Calculated properties

crystal; case; method; remark; result
hydrogen-terminated InN(000-1) surface; reaction H* + H* → H2(g) (recombinative desorption) at two neighbouring top atoms (N-H and N-H), H adatoms at 0.75 per surface atom, 1.30 nm² cell; transition-state theory on r2SCAN+rVV10; "this method missed its lab check on barriers; a spin crossing wasn't calculated"; "log10 k (k in s⁻¹) at 400 °C -19.8; log10 k (k in s⁻¹) at 550 °C -13.5; log10 k (k in s⁻¹) at 700 °C -9.1"
α-cristobalite SiO2(101) with 4.9 NH2 per 100 Å²; etch step (*O)3SiF + HCl(g) → (*O)2SiClF + *OH (HCl breaking the Si-O back bond), simulation cell of 1.63 nm²; transition-state theory on HSE06-D3(BJ)//r2SCAN+rVV10 with a CCSD(T) cluster correction; "r2SCAN+rVV10 missed its lab check on barriers; a proton is already shared or passed in the adsorbed state; the surface is metastable, as it has a lower form"; "log10 of the rate constant in s⁻¹ for reaction from the adsorbed state at 25 °C -18.2; log10 of the rate constant in s⁻¹ for reaction from the adsorbed state at 250 °C -4.9; log10 of the rate constant in s⁻¹ for reaction from the adsorbed state at 600 °C 2.2"